Calculated properties

Q: What does HSE06 ΔSCF give for a Si atom (bonded to 3 O at 1.61 to 1.65 Å and 1 N at 1.74 Å; 2.2 Å from the defect's centre; 1.1 Å into the amorphous SiO2 from the interface at the N face (000-1) of GaN) at interstitial H (charge +1; 2.4 Å into the amorphous SiO2 from the interface at the N face (000-1) of GaN) in a stack of SiO2/GaN stack with interfaces on the polar GaN faces (remark: atoms' shifts narrowly missed their lab check; one small model of the interface; the frozen core made Si's shifts 12% too large in test molecules)?
A: The Si 2p core-level shift relative to the same atom in the defect-free structure is 1.44 eV.

Q: What does rev-vdW-DF2 give for cyclo[C(CH2CH3)(SiCl2)CHCHCHCH]* on Ni/Si-terminated NiSi(111) (remark: this method missed its lab check)?
A: The formation energy ΔE_f with respect to gaseous CH4, SiH4, HCl and H2 is 3.18 eV.

Task: estimate the ωB97X-D3(BJ) result for gaseous Zn(SiH3)2⁻ (doublet, anion of: bis(silyl)zinc).
Answer: zero-point energy correction 1.272 eV

Task: estimate the r2SCAN meta-GGA result for an O atom (bonded to 2 Ga and 1 Zn; 3.50 Å from the defect) at an O vacancy (charge +2; the missing O was bonded to 3 In and 1 Ga; nearest metals Ga at 2.1 Å, In at 2.3 Å, In at 2.6 Å, In at 2.6 Å and Ga at 3.3 Å) in reduced-density amorphous InGaZnO4 (ρ = 5.53 g cm⁻³) (remark: such values missed their lab check; a learned potential made the glass; includes a lasting rearrangement of the glass).
Answer: C_Q (e²qQ/h) of ¹⁷O 6.25 MHz and asymmetry η_Q of the quadrupole coupling tensor 0.72

Q: What does harmonic transition-state theory on optB88-vdW//rev-vdW-DF2 give for the elementary step RuH2* + * → RuH* + H* on Ru(0001) (remark: the same calculation in rev-vdW-DF2 missed its lab check on barriers)?
A: The lg(k_fwd/s⁻¹) at 200 °C is 11.5, the lg(k_fwd/s⁻¹) at 300 °C is 11.8, the lg(k_fwd/s⁻¹) at 400 °C is 12.0 and the lg(k_rev/s⁻¹) at 300 °C, site-normalised, unit coverages is 11.1.

Q: What does PBE0-D3(BJ)//ωB97X-D3(BJ) give for the gas-phase dissociative ionization e⁻ + nPr → CH3CH2CH + H⁺ + 2 e⁻ (parent molecule: propyl radical) (remark: not checked against measurements; a ground state's spin is unsure)?
A: The thermodynamic threshold energy at 0 K is 18.14 eV.

Q: What does ωB97M-V//ωB97X-D3(BJ) give for the gas-phase dissociation RhCp(C2H4)(CO) → RhCp(CO) + C2H4 (remark: not checked against measurements; a ground state's spin is unsure)?
A: The 0 K bond dissociation energy is 1.89 eV.

Q: What does r²SCAN + Boltzmann transport with a constant mean free path give for δ-hafnium nitride (after r2SCAN structural relaxation) (remark: this method missed its lab check)?
A: The apparent carrier density 1/(e·abs(⟨R_H⟩)) at 295 K is 5.29 ×10²² cm⁻³ and the 295 K Hall mobility per nm of MFP is 1.79 cm²/(V s).

Task: estimate the RPBE on rescaled r²SCAN geometries result for an additional H atom in a-WSi2 (in one cell, at the highest saddle of the easiest endless path, with nearby atoms Si 1.74, W 1.81, W 2.24 Å away, without zero-point energy) (remark: not checked against measurements; for H in metallic glasses such barriers are mostly above the measured ones; a learned potential made the glass).
Answer: E_a,perm (per atom, vs. H2 gas) 1.17 eV and activation barrier for diffusion 1.04 eV

Task: estimate the rev-vdW-DF2 result for Rh(111) with adsorbed CH2CHC (remark: this method missed its lab check).
Answer: E_form using CH4 gas and H2 gas as references 2.57 eV

Q: What does one-shot HSE06 on r²SCAN+rVV10 orbitals and geometries give for an unsupported 6-cation-layer slab model of the rutile (P42/mnm) SnO2 (100) surface (2×1 cell, with 1 × (O replaced by 2 F) on each face per 30 Å² cell) (remark: not checked against measurements; a one-shot gap may be too wide; the k-mesh can miss a band edge)?
A: The average electron affinity (EA) of the top and bottom surfaces is 6.82 eV and the calculated E_g (counting any surface states) is 3.09 eV.

Q: What does HISS give for a Ga dangling bond (backed by three N) near the interface of Al2O3 on Al0.25Ga0.75N(0001) (0.9 Å into the Al0.25Ga0.75N from interface 1, the Ga face, (0001), of Al0.25Ga0.75N against Al2O3, total charge 0, reaction: Ga• + H2 → Ga-H + H) (remark: one path at one site in one model; not checked against measurements)?
A: The ΔE‡ (forward) is 0.68 eV.

Task: estimate the r²SCAN+rVV10 result for the reaction O(surface) + H2S(g) → S(surface) + H2O(g) on surface obtained from bare amorphous HfO2 by removing 7.5 O per nm² and filling the vacated sites with S (lateral cell area of 1.20 nm²) (remark: not checked against measurements; a rebuilt layer, which a real surface needn't reach; one patch of a glass that a learned potential made; the slab may be too thin).
Answer: coverage-averaged reaction energy, 0 → this coverage 0.39 eV and average reaction energy from 5.0 per nm² to this coverage 0.87 eV

Q: What does r2SCAN meta-GGA give for an In atom (bonded to 6 O; 3.78 Å from the defect) at an O vacancy holding two H (charge +2; as one H on metal and a hydroxyl; the missing O was bonded to 2 In and 2 Zn; nearest metals In at 2.0 Å, Zn at 2.1 Å, In at 2.7 Å, Zn at 3.3 Å and Zn at 3.4 Å) in amorphous oxide of In and Zn in the atomic ratio 2:1 (remark: not checked against measurements; a learned potential made the glass; without the cell's charged background, about 0.2 eV higher per unit of positive charge; with the core hole its sign may differ)?
A: The In 1s XPS binding energy shift (initial-state approximation) referenced to the mean of all In sites in the defect-free film is -0.06 eV and the In 1s binding energy shift without final-state effects, relative to the same atom in the absence of the defect is 0.01 eV.

Task: estimate the ωB97M-V//ωB97X-D3(BJ) result for gaseous RuO2(OH)2 (name: dihydroxodioxoruthenium).
Answer: energy change of the cation on relaxation from the neutral geometry -0.35 eV and anion relaxation energy (E_relaxed − E_neutral geometry) -0.44 eV

Task: estimate the DD-r²SCAN result for Os at the Si position in 4H-silicon carbide (Si(k) site, total magnetization 2 μ_B (q = +2) and 1 μ_B (q = +1)) (remark: such values missed their lab check).
Answer: PL FWHM (0 K, electron capture, initial charge +2) 0.35 eV

Task: estimate the DD-r²SCAN result for Si at the N position in wurtzite aluminum nitride [P63mc, #186] (M_tot = 1 μ_B at q = 0, M_tot = 0 μ_B at q = -1) (remark: such barriers missed their lab check, and real ones can be far lower).
Answer: E_b,n (classical, CC diagram, q = 0 before capture) 2.10 eV and E_b (Marcus), electron capture, q = 0 2.07 eV

Q: What does RPBE on r²SCAN geometries give for Ag migration by the interstitial mechanism in TiAlN2 [I41/amd] (an ordered alloy) (remark: not checked against measurements)?
A: The migration energy for three-dimensional diffusion is 1.30 eV and the formation energy of the highest transition state for Ag migration, referenced to bulk Ag is 12.47 eV.

Q: What does optB88-vdW//r²SCAN+rVV10 give for the reaction OH* + benzotriazole → C6H4N3* + H2O on SiOCH model surface of methylated a-SiO2 (2.8 Si-CH3/nm², 1.4 OH/nm²) (lateral cell area: 1.45 nm²) (remark: not checked against measurements; one patch of a glass that a learned potential made; the slab may have a lower form)?
A: The reaction energy from the separated reactants to the adsorbed products is -0.12 eV, the reaction energy including product desorption, relative to the separated reactants is 0.18 eV and the desorption energy E_des of the gas-phase product is 0.30 eV.

Q: What does ωB97M-V//ωB97X-D3(BJ) give for gaseous SeO(OH)2 (name: dihydroxooxoselenium)?
A: The energy change of the cation on relaxation from the neutral geometry is -0.37 eV.

Q: What does LAK on r²SCAN geometries give for an O atom (bonded to 3 Zn; to 4 Zn without the defect; 2.97 Å from the defect) at an O vacancy holding one H (charge +1; as H on metal; the missing O was bonded to 1 Ga and 3 Zn; nearest metals Ga at 1.7 Å, Zn at 1.9 Å, Zn at 2.5 Å, Zn at 2.6 Å and Zn at 3.2 Å) in amorphous 1:1:4 indium-gallium-zinc oxide (remark: such values missed their lab check; a learned potential made the glass; includes a lasting rearrangement of the glass)?
A: The C_Q (e²qQ/h) of ¹⁷O is 3.79 MHz.

Q: What does RPA@PBEsol//r²SCAN+rVV10 give for H2O on OH/H-terminated Ge(100)-(2×1), one of each per dimer, with the OH groups all on one side of the dimer row (not dissociated, surface concentration 0.78E14 cm-2) (remark: not checked against measurements)?
A: The E_ad (negative values indicate attraction to the surface) is -0.57 eV.

Task: estimate the DD-PBE0 on HSE06 geometries result for an interstitial O atom next to substitutional Al in diamond cubic silicon [Fd-3m, #227] (charge 0, spin 1/2, about Cs symmetry, nucleus: Si with 3 Si at 2.32 to 2.35 Å and 1 Al at 2.39 Å, 4.17 Å from the atom with the most spin, mean of 2 alike) (remark: this charge is never the stable one; probably depends on the cell's size; sensitive to the k-mesh).
Answer: local spin population from Voronoi analysis 0.027 electrons

Q: What does r²SCAN with semicore states give for an In atom (bonded to 5 O at 2.05 to 2.25 Å) in amorphous In-Ga-Zn oxide (In:Ga:Zn = 1:3:2) (defect-free, quenched sample 3) (remark: such values missed their lab check, which had only other elements; a learned potential made the glass)?
A: The ¹¹⁵In NQCC (C_Q) is -244 MHz.